## Si (Fd-3m) with B on 1.56% of the Si sites (7.7×10²⁰ cm⁻³), periodic array of neutral dopants, at the undoped r2SCAN lattice, no spin-orbit coupling
r2SCAN meta-GGA results
remark: the same calculation in HSE06 missed its lab check
optical effective mass of the holes: 0.366 m_e
unscreened plasma energy: 1.71 eV